Calculated properties

Tl2MnGaF7 (Imma, No. 74) by PBE+U -> atomic volume 16.6 Å^3/atom
ZrNb4C2N3 (R3m, No. 160), -1.6% biaxial strain in the (0001) plane by PET-MAD-S 1.6 (machine-learned potential) -> atomic volume 11.3 Å^3/atom